Simulation summary

We ran r2SCAN meta-GGA on La6AgZn3 (P21/m) and found that its heat of formation is -0.23 eV atom⁻¹.